First-principles data

[r2SCAN with HSE06 band edges] α-Al2O3 (No. 167), Cr substituting for Al (remark: such peaks were too low in GaN; this method missed its lab check on levels): emission peak if radiative (electron capture at charge +1) = 5.04 eV